compound  system  method  remark  result
copper diffusion along the coincidence-site-lattice interface between aluminum (111) and titanium-terminated TiN(111)  near-coincidence 13:12 cell, rotated through 16.1°, TiN layer under -1.7% and -1.7% in-plane strain  RPBE  the same calculation in r2SCAN missed its lab check; an idealized interface  segregation energy from its most stable site in bulk Al (negative if bound) -0.13 eV
fcc Al Σ5(001) twist GB with Cu solute  solute concentration per unit boundary area: 1.25 nm⁻²  RPBE  the same calculation in r2SCAN missed its lab check  segregation energy from its most stable site in bulk Al (negative if bound) (most stable site) -0.22 eV